First-principles data

Q: What does r²SCAN ΔSCF give for an In atom (neighbours O at 2.04, 2.09, 2.09 and 2.52 Å; H at 1.75 Å; nearest metal Zn at 3.05 Å; 1.75 Å from the defect) at an O vacancy holding two H (charge 0; as two H on metals; the missing O was bonded to 1 In, 1 Ga and 1 Zn; nearest metals Ga at 2.0 Å, Zn at 2.2 Å, In at 2.2 Å, Ga at 3.0 Å and Zn at 3.7 Å) in low-density amorphous InGaZnO₄ (4.75 g/cm³) (remark: not checked against measurements; a learned potential made the glass)?
A: The In 3d core-level shift (CLS) from the mean In binding energy in the pristine film is 0.08 eV.

Q: What does PBE0-D3(BJ)//ωB97X-D3(BJ) give for dissociative electron capture by gaseous IrH(CO)₂ to form the IrH(CO)⁻ anion and neutral CO (remark: not checked against measurements; includes a large, rough spin-orbit shift)?
A: The reaction threshold energy from thermochemistry at 0 K is 0.26 eV.

Task: estimate the DD-r²SCAN result for the Hᵢ defect in β-Si₃N₄ (total magnetization (μB): 0 for q = +1, 1 for q = 0, metastable minimum for q = +1) (remark: one charge is never the lowest (negative U)).
Answer: mass-weighted displacement ΔQ between charge states +1 and 0 1.90 amu^½ Å and max. atomic displacement, +1/0 1.18 angstrom

Q: What does ωB97M-V/SMD//B3LYP-D4 give for the splitting of the germanium–oxygen bond of GeF₃-OSiH₃, a cluster mimicking the oxide formed from SiGe, by a water molecule in aqueous solution (in neat water with 3 additional explicit waters, associative route) (remark: this method missed its lab check)?
A: The gas-phase electronic contribution to the activation free energy at 25 °C is -18.1 kJ/mol, the implicit solvation term in ΔG‡ (25 °C) is 66.8 kJ/mol, the ZPE correction to the activation free energy at 25 °C is -1.2 kJ/mol, the thermal enthalpy component of the free energy barrier at 25 °C is -1.0 kJ/mol and the entropic contribution (−TΔS‡) to the Gibbs free energy of activation at 25 °C is 1.3 kJ/mol.

Q: What does rev-vdW-DF2 give for the CH₂CH(CH₂)O adsorbate on Ir(211)?
A: The net atoms-in-molecules (AIM) charge of the adsorbate is -0.56 e, the ΔΦ upon adsorption (1 adsorbate per 1.09 nm²) is -0.29 eV and the top harmonic vibrational frequency of the adsorbed species is 3000 cm^-1.

Q: What does rev-vdW-DF2 give for CHNH* on Si-terminated TaSi₂(101̄2)?
A: The net atoms-in-molecules (AIM) charge of the adsorbate is -1.69 e, the ΔΦ upon adsorption (1 adsorbate per 1.53 nm²) is -0.30 eV and the top harmonic vibrational frequency of the adsorbed species is 3362 cm^-1.

Task: estimate the RPBE result for θ-CuGa2 [P4/mmm] (remark: not checked against measurements).
Answer: a-axis Drude plasma energy squared 66.1 eV² and squared Drude plasma frequency (ħω_p)² along c 48.2 eV²

Task: estimate the ωB97M-V without VV10//ωB97X-D3(BJ) result for gaseous TiCp(NMe2) (name: (cyclopentadienyl)(dimethylamido)titanium).
Answer: permanent electric dipole moment 1.25 D